Cd₆S₅Te (P3m1)
functional: PET-OMat-S (machine-learned potential)
bulk modulus: 49 GPa

cotunnite-type BaCl₂(001) surface, 4.7 Å thick
functional: DFT-PBEsol
surface energy: 0.2 J/m²